amorphous 1:2:1 indium-gallium-zinc oxide, Ga atom (bonded to 5 O; 3.08 Å from the defect) at interstitial H (charge -1; as a hydroxyl; nearest metals Ga at 2.5 Å, In at 2.7 Å, In at 3.0 Å, Ga at 3.1 Å and Zn at 3.1 Å)
functional: HSE06 on r²SCAN geometries
remark: such values missed their lab check; a learned potential made the glass; it may ionize in a larger cell; metals trap two of the electrons, and in HSE06 such forms are almost never as stable as charge +1
⁷¹Ga C_Q: 9.9 MHz

amorphous In-Ga oxide (In:Ga = 1:5), Ga atom (bonded to 5 O; to 4 O without the defect; 2.32 Å from the defect) at interstitial H (charge -1; as a hydroxyl; nearest metals Ga at 2.3 Å, Ga at 2.5 Å, Ga at 2.6 Å, Ga at 2.7 Å and Ga at 2.9 Å)
functional: HSE06 on r²SCAN geometries
remark: such values missed their lab check; a learned potential made the glass; metals trap two of the electrons, and in HSE06 such forms are almost never as stable as charge +1; includes a lasting rearrangement of the glass
⁷¹Ga C_Q: 8.5 MHz

amorphous Ga-Zn mixed oxide with a molar Ga-to-Zn ratio of 2:1, Ga atom (bonded to 4 O; 2.23 Å from the defect) at interstitial H (charge +1; as a hydroxyl; nearest metals Ga at 2.2 Å, Ga at 2.4 Å, Ga at 2.6 Å, Ga at 3.1 Å and Zn at 3.3 Å)
functional: HSE06 on r²SCAN geometries
remark: such values missed their lab check; a learned potential made the glass
⁷¹Ga C_Q: -11.6 MHz

amorphous In-Ga-Zn oxide (In:Ga:Zn = 1:4:1), Ga atom (bonded to 4 O; 3.60 Å from the defect) at interstitial H (charge -1; as a hydroxyl; nearest metals In at 2.4 Å, Ga at 2.5 Å, Ga at 2.7 Å, In at 2.8 Å and In at 2.8 Å)
functional: LAK on r²SCAN geometries
remark: such values missed their lab check; a learned potential made the glass; metals trap two of the electrons, and in HSE06 such forms are almost never as stable as charge +1; includes a lasting rearrangement of the glass
⁷¹Ga C_Q: 16.3 MHz